Computed values

| crystal | space group | theory | elastic constant C44 [GPa] | Poisson's ratio (Hill average) | longitudinal speed of sound in a polycrystal [km/s] | transverse speed of sound in a polycrystal [km/s] | elastic Debye temperature [K] |
|---|---|---|---|---|---|---|---|
| YZnSi | P-62m | PET-OMat-S (machine-learned potential) | 59.58 | 0.310 | 4.947 | 2.595 | 322.2 |